Calculated properties

Ba2SnPbRh2Ge4 (Amm2) by DFT (r2SCAN) -> mean nearest-neighbour (NN) distance of lead for a coordination number of 5 2.913 angstrom